Simulation summary

crystal & space group & case & theory & remark & result \\
\hline
Al$_2$InNAs$_2$ & Cm, monoclinic & oxygen replacing nitrogen ($\mathrm{O_{N}}$), site fraction 1/6 & HSE06 & - & DOS within ~0.4 eV of E$_F$ 0.089 states/eV per atom \\
RhKSe$_2$ & R3m, rhombohedral & (11$\bar{2}$0) surface, t$_{film}$ = 9.6 Å & PBEsol & - & ionization energy 3.56 eV \\
CrGe$_2$ & Pnma, orthorhombic & - & r²SCAN & - & E$_{form}$ 0.15 eV/atom \\
CuPd$_3$ & P6$_3$/mmc, hexagonal & (10$\bar{1}$0) surface, t$_{film}$ = 9.3 Å & PBEsol & - & theoretical VBM–CBM gap 0.00 eV \\
Au$_2$Zr & - & thin film exposing the (100) face, thickness ≈ 7 Å, Pd substituted for the outermost Au & r²SCAN & - & work function 3.94 eV \\
Al$_2$Pt$_3$Ca & P6/mmm, hexagonal & neutral native calcium interstitial ($\mathrm{Ca_{i}}$), vs. pure elements, 36 atoms/cell & r²SCAN & - & defect formation enthalpy ΔH$_f$ 0.05 eV \\
Pt$_7$V & I4/mmm, tetragonal & (100) surface, t$_{film}$ = 3.9 Å & HSE06 & - & magnetization M 0.05 Bohr magnetons per atom \\
Pt4Cu & I4/m & - & PBEsol & - & DOS within ~0.4 eV of E$_F$ 1.103 states/eV per atom; G$_{Hill}$ 71.43 GPa; modulus of elasticity (Hill average) 196.6 GPa; elastic stiffness constant C$_{11}$ 336.9 GPa; elastic stiffness constant C$_{12}$ 214.3 GPa; elastic stiffness constant C$_{13}$ 238.9 GPa \\
Sn7Si5 & Cm & - & PET-OMat-S (machine-learned potential) & - & mean atomic volume 31.9 A^3/atom \\
Fe$_2$Y$_5$ & C2/c, monoclinic & (100) surface, t$_{film}$ = 7.7 Å & PBEsol & - & surface formation energy 1.15 J m-2 \\
Mg3Y3AuCu2 & P-62m & (10-10) surface, 12.8 Å film & r²SCAN & - & surface formation energy 1.26 J m-2 \\
Fe$_5$Ta$_4$Sc & P4/mmm, tetragonal & (110) surface, t$_{film}$ = 4.3 Å & HSE06 & doubtful: it includes the strain energy of another functional's geometry & surface formation energy 2.26 J m-2 \\